Calculated properties

Formula	Symmetry	Case	Method	Remark	Result
CsZnBiF6	No. 149	-	r2SCAN+SOC	-	heat of formation -2.59 eV atom⁻¹
CaH4S2Br2	No. 12	-	HSE06+BSE	-	lowest direct exciton binding energy 1.993 eV; excitation energy of the lowest-lying bright excitonic state 4.629 eV; refractive index at λ = 589 nm from the Bethe–Salpeter equation 1.864
CuAgGa2Br8	No. 5	pressure: 3 GPa	DFT (LDA)	-	calculated band gap Eg 1.58 eV
HfNb3V2N6	No. 156	-	PET-OMAD-S (machine-learned potential)	without LO-TO splitting	highest phonon wavenumber at q = 0 (without LO–TO splitting) 683 cm^-1
ordered In0.2Ga0.6Al0.2N	No. 160	-	PET-OMAD-S (machine-learned potential)	-	V/N 12.0 Å^3/atom
TaCrIr10	C2/m	-	hybrid DFT (HSE06)	-	heat of formation -0.31 eV atom⁻¹
ordered Cs0.5K0.5AgTe	No. 164	-	DFT-PBEsol	-	V/N 33.4 Å^3/atom
ordered In0.2Ga0.8P0.6As0.4	No. 160	pressure: 1.5 GPa	DFT (r2SCAN)	without LO-TO splitting	highest phonon wavenumber at q = 0 (without LO–TO splitting) 389 cm^-1
Ga4NAs3	No. 25	using the Ga4NP3 cell parameters	PET-MAD-S 1.6 (machine-learned potential)	-	wavenumber of the lowest-lying optical phonon at the Brillouin zone centre (negative if imaginary) 68.47 cm^-1
PbGa2Te4	No. 66	-	hybrid DFT (HSE06)	-	theoretical density 6.273 g/cm³; nearest-neighbor distance averaged over all atoms 2.743 Å; cell length a 6.761 Å; length of lattice vector b 11.56 Å; length of lattice vector c 11.62 Å; mean Pb-site bond distance (CN = 8) 3.437 Å
FrLuTe2	No. 194	-	hybrid DFT (HSE06)	-	heat of formation -1.49 eV atom⁻¹
Pd4AgAu3	No. 166	-	r2SCAN+rVV10	-	electronic density of states near the Fermi level (within about 0.4 eV) 0.681 states/eV per atom